First-principles data

Calculations on Se on O's site in α-Al2O3 [R-3c] (net spin 0 μB at charge +6 and 1 μB at charge +5) with HISS (remark: it has rearranged away from the named sites; an unsure charge correction; one vibration describes it poorly; such values missed their lab check) yield a Huang–Rhys factor for lattice relaxation after the charge-state change +5 → +6, evaluated in charge state +6 of 26, an effective harmonic phonon energy of the q = +6 potential energy curve in the +6/+5 configuration coordinate diagram of 51 meV, a Huang–Rhys factor for lattice relaxation after the charge-state change +6 → +5, evaluated in charge state +5 of 71, an effective harmonic phonon energy of the q = +5 potential energy curve in the +6/+5 configuration coordinate diagram of 40 meV and an emission linewidth at 0 K for electron capture by the +6 charge state of 0.74 eV.
Calculations on a vacant Si site (Va_Si) in alpha-quartz silicon dioxide (N↑ − N↓ equivalent to 0 μB at q = -2 and 1 μB at q = -3) with hybrid DFT (HSE06) (remark: a lower electronic state was found; an unsure charge correction; one vibration describes it poorly; from an extrapolated curve; such values missed their lab check) yield a Huang–Rhys factor for lattice relaxation after the charge-state change -2 → -3, evaluated in charge state -3 of 220.
With DFT (r2SCAN), we obtain for a P dopant on an O site (P_O) in m-hafnia (O site with 3 Hf ligands, mean bond length 2.08 Å, net spin moment 0 μB when the charge is +3 and 1 μB when it is +2, metastable geometry at charge +3) (remark: it has rearranged away from the named sites; one charge is never the lowest (negative U); one vibration describes it poorly; such values missed their lab check) a Huang–Rhys factor for lattice relaxation after the charge-state change +2 → +3, evaluated in charge state +3 of 32, an effective harmonic phonon energy of the q = +3 potential energy curve in the +3/+2 configuration coordinate diagram of 54 meV, a Huang–Rhys factor for lattice relaxation after the charge-state change +3 → +2, evaluated in charge state +2 of 50, an effective harmonic phonon energy of the q = +2 potential energy curve in the +3/+2 configuration coordinate diagram of 26 meV and an emission linewidth at 0 K for electron capture by the +3 charge state of 0.41 eV.
Calculations on a Ge interstitial (Ge_i) in diamond cubic silicon (N↑ − N↓ equivalent to 1 μB at q = +1 and 0 μB at q = 0, higher-lying local minimum at q = 0) with DFT (r2SCAN) (remark: one charge is never the lowest (negative U); one vibration describes it poorly; such values missed their lab check) yield a Huang–Rhys factor for lattice relaxation after the charge-state change 0 → +1, evaluated in charge state +1 of 36, an effective harmonic phonon energy of the q = +1 potential energy curve in the +1/0 configuration coordinate diagram of 11 meV and an effective harmonic phonon energy of the q = 0 potential energy curve in the +1/0 configuration coordinate diagram of 9 meV.
With DFT (r2SCAN), we obtain for a H–vacancy defect pair (H_i–Va_O) in monoclinic IGZO (InGaZnO4) [P2/m, no. 10] (cation-ordered structure, O site coordinated by 3 In + 1 Zn, average distance 2.12 Å, total magnetic moment 1 μB for q = +2 and 0 μB for q = +1, metastable configuration for q = +1) (remark: one charge is never the lowest (negative U); the pair isn't bound at some charges; one vibration describes it poorly; such values missed their lab check) a Huang–Rhys factor for lattice relaxation after the charge-state change +1 → +2, evaluated in charge state +2 of 51, an effective harmonic phonon energy of the q = +2 potential energy curve in the +2/+1 configuration coordinate diagram of 19 meV, a Huang–Rhys factor for lattice relaxation after the charge-state change +2 → +1, evaluated in charge state +1 of 32 and an effective harmonic phonon energy of the q = +1 potential energy curve in the +2/+1 configuration coordinate diagram of 18 meV.
With DFT (r2SCAN), we obtain for a Nb dopant on a Si site (Nb_Si) in beta-silicon nitride [P6_3/m, no. 176] (N↑ − N↓ equivalent to 1 μB at q = -2 and 0 μB at q = -3) (remark: one charge is never the lowest (negative U); one vibration describes it poorly; one charge would lose its carrier to a band; such values missed their lab check) a Huang–Rhys factor for lattice relaxation after the charge-state change -3 → -2, evaluated in charge state -2 of 35, an effective harmonic phonon energy of the q = -2 potential energy curve in the -2/-3 configuration coordinate diagram of 50 meV, a Huang–Rhys factor for lattice relaxation after the charge-state change -2 → -3, evaluated in charge state -3 of 20, an effective harmonic phonon energy of the q = -3 potential energy curve in the -2/-3 configuration coordinate diagram of 40 meV and an emission FWHM at 0 K for hole capture in charge state -3 of 0.44 eV.
Calculations on a Li dopant on a Zr site (Li_Zr) in monoclinic zirconium dioxide (N↑ − N↓ equivalent to 0 μB at q = -1 and 1 μB at q = -2) with DD-r²SCAN (remark: one charge is never the lowest (negative U); one vibration describes it poorly; from an extrapolated curve; such values missed their lab check) yield a Huang–Rhys factor for lattice relaxation after the charge-state change -2 → -1, evaluated in charge state -1 of 30 and a Huang–Rhys factor for lattice relaxation after the charge-state change -1 → -2, evaluated in charge state -2 of 110.
Calculations on a Ni interstitial (Ni_i) in wurtzite gallium(III) nitride [P6_3mc, no. 186] (N↑ − N↓ equivalent to 2 μB at q = +2 and 1 μB at q = +1) with DFT (r2SCAN) (remark: one vibration describes it poorly; such values missed their lab check) yield a Huang–Rhys factor for lattice relaxation after the charge-state change +1 → +2, evaluated in charge state +2 of 46, an effective harmonic phonon energy of the q = +2 potential energy curve in the +2/+1 configuration coordinate diagram of 20 meV, a Huang–Rhys factor for lattice relaxation after the charge-state change +2 → +1, evaluated in charge state +1 of 45, an effective harmonic phonon energy of the q = +1 potential energy curve in the +2/+1 configuration coordinate diagram of 18 meV and an emission linewidth at 0 K for electron capture by the +2 charge state of 0.31 eV.
Calculations on a vacant Zr site (Va_Zr) in monoclinic HZO (HfZrO4) [Pc, no. 7] (N↑ − N↓ equivalent to 0 μB at q = -2 and 1 μB at q = -3, higher-lying local minimum at q = -2) with HISS (remark: a lower electronic state was found; one charge is never the lowest (negative U); one vibration describes it poorly; from an extrapolated curve; such values missed their lab check) yield a Huang–Rhys factor for lattice relaxation after the charge-state change -2 → -3, evaluated in charge state -3 of 170.
With HISS, we obtain for a vacancy–P defect pair (Va_Si–P_C) in 4H-silicon carbide (hk configuration, Si(h) and C(k) sites, total magnetic moment 1 μ_B for q = 0 and 0 μ_B for q = -1) (remark: the same atoms are lower as another defect; the spin is unsure; it has rearranged away from the named sites; one charge would lose its carrier to a band; one vibration describes it poorly; such values missed their lab check) a Huang–Rhys factor for lattice relaxation after the charge-state change -1 → 0, evaluated in charge state 0 of 50, an effective harmonic phonon energy of the q = 0 potential energy curve in the 0/-1 configuration coordinate diagram of 42 meV and an effective harmonic phonon energy of the q = -1 potential energy curve in the 0/-1 configuration coordinate diagram of 39 meV.